crystal; system; theory; remark; reaction energy from separated reactants to separated products [eV]
Si2N2O on Si(001); Si dangling bond (backed by three Si, a centre of the Pb family) near the interface, 0.8 Å into the Si from interface 1, total charge 0, reaction: Si• + HF → Si-F + H; HSE06 hybrid DFT; "one path at one site in one model; an end point may not be fully relaxed; not checked against measurements"; 0.61
silicon dangling bond back-bonded to three silicon atoms near the interface of HfSiO4 with Si(001); 0.5 Å into the Si from interface 2, the lower (001) face of Si against HfSiO4, total charge 0, reaction: Si• + H2 → Si-H + H; LC-ωPBE; "one path at one site in one model; an end point may not be fully relaxed; the same calculation in HSE06 missed its lab check"; 0.95
SiO2/Si0.5Ge0.5(001) strained to Si; Si dangling bond (backed by two Si and one Ge, a model of the Pb1 centre) near the interface, 1.0 Å into the Si0.5Ge0.5 from interface 1, total charge 0, reaction: Si• + HF → Si-F + H; HISS; "one path at one site in one model; not checked against measurements"; 0.49
•Si≡(Ge,O,Si) dangling bond near the interface of the HfO2/SiO2/Si0.5Ge0.5(001) stack with the Si0.5Ge0.5 strained to Si; 0.7 Å into the Si0.5Ge0.5 from interface 1, the upper (001) face of Si0.5Ge0.5 against SiO2, total charge 0, reaction: Si• + HF → Si-F + H; r2SCAN+rVV10; "one path at one site in one model; not checked against measurements"; -0.23
Si dangling bond (backed by two Si and one O) near the interface of SiO2 on Si(001) under 1.5% biaxial compression; 0.7 Å into the Si from interface 2, total charge 0, reaction: Si• + H2 → Si-H + H; RPBE; "one path at one site in one model; the same calculation in HSE06 missed its lab check"; 1.48
a Si dangling bond (backed by two Si and one O) near the interface of HfO2 on Si(001); 0.4 Å into the Si from interface 1, the upper (001) face of Si against HfO2, total charge 0, reaction: Si• + HCl → Si-Cl + H; HSE06 hybrid DFT; "one path at one site in one model; an end point may not be fully relaxed; not checked against measurements"; 0.75
SiO2/Si0.75Ge0.25(110) strained to Si; Si dangling bond (backed by three Si, a centre of the Pb family) near the interface, 0.7 Å into the Si0.75Ge0.25 from interface 2, total charge 0, reaction: Si• + H2 → Si-H + H; HSE06 hybrid DFT; "one path at one site in one model; this method missed its lab check"; 1.18
unsaturated bond on a Si atom bonded to three C atoms, close to the interface of Al2O3 on 4H-SiC(0001); 0.9 Å into the 4H-SiC from interface 1, the Si face, (0001), of 4H-SiC against Al2O3, total charge 0, reaction: Si• + H2 → Si-H + H; RPBE; "one path at one site in one model; the same calculation in HSE06 missed its lab check"; 1.08
near-interface Si dangling bond with three C neighbours in SiO2 on the polar 4H-SiC surfaces; 0.8 Å into the 4H-SiC from interface 1, the Si face, (0001), of 4H-SiC against SiO2, total charge 0, reaction: Si• + H2 → Si-H + H; LC-ωPBE; "one path at one site in one model; the same calculation in HSE06 missed its lab check"; 0.81
a Ga dangling bond (backed by three N) near the interface of Si3N4 on the polar faces of GaN; 0.6 Å into the GaN from interface 1, the Ga face, (0001), of GaN against Si3N4, total charge 0, reaction: Ga• + H2 → Ga-H + H; HISS; "one path at one site in one model; an end point may not be fully relaxed; not checked against measurements"; 0.95
•Ga≡N3 defect near the interface of SiO2 on polar-face Al0.25Ga0.75N; 0.6 Å into the Al0.25Ga0.75N from interface 1, the metal face, (0001), of Al0.25Ga0.75N against SiO2, total charge 0, reaction: Ga• + H2 → Ga-H + H; RPBE; "one path at one site in one model; not checked against measurements"; 1.52